Calculated properties

Formula & Space group & System & Functional & Remark & Result \\
\hline
AgCdInS$_{3}$ & Cm & yttrium incorporated on the cadmium sublattice (YCd) & DD-RSH-CAM & - & transition level above valence band (+1/0) 1.70 eV; transition level below conduction band (+1/0) 0.02 eV \\
m-hafnium(IV) oxide & - & interstitial molybdenum (Mo$_{i}$), at the defect's most favorable μ limit & r2SCAN with HSE06 band edges & further charges may be stable & formation energy with Fermi level at valence band top (charge +6) -7.81 eV; formation energy with Fermi level at valence band top (charge +5) -7.33 eV; formation energy with Fermi level at valence band top (charge +4) -5.97 eV; formation energy with Fermi level at valence band top (charge +3) -4.04 eV; formation energy with Fermi level at valence band top (charge +2) -1.35 eV; formation energy with Fermi level at valence band top (charge +1) 2.05 eV \\
Ba2SrWO6 & R-3 & N on O's site & r2SCAN with HSE06 band edges & - & unpaired electrons (charge +3) 0.00; unpaired electrons (charge +2) 1; unpaired electrons (charge +1) 0.00; unpaired electrons (charge -1) 0.00 \\
Zn$_{4}$B$_{6}$O$_{13}$ & I$\bar{4}$3m & erbium incorporated on the zinc sublattice (ErZn) & r2SCAN with HSE06 band edges & further charges may be stable & unpaired electrons outside 4f shells (charge +1) 0.00; unpaired electrons outside 4f shells (charge 0) 1 \\
Zn$_{3}$BeSe$_{4}$ & I$\bar{4}$2m & aluminum incorporated on the zinc sublattice (AlZn), 4d site at (0, 0.5, 0.25), at the chemical potential limit giving the lowest defect formation energy & r2SCAN with HSE06 band edges & further charges may be stable & formation energy with Fermi level in mid gap -0.05 eV \\
TlTmS2 & R-3m & (0001) surface, ending in half a plane of Tl over S & r2SCAN+rVV10 & - & surface energy 0.33 J/m2 \\
CuIn$_{0.75}$Al$_{0.25}$Te$_{2}$ & I$\bar{4}$2d & randomly substituted solid solution & r2SCAN+rVV10 & - & mixing energy 2.8 meV/atom; interaction parameter 0.060 eV per shared site; density 5.87 g/cm³; volume above Vegard's law 0.0 % \\
cassiterite (tin(IV) oxide) & - & interstitial lithium (Li$_{i}$), at the defect's most favorable μ limit & r2SCAN with HSE06 band edges & - & formation energy with Fermi level at valence band top (charge +1) -2.37 eV; formation energy with Fermi level at valence band top (charge 0) 0.45 eV \\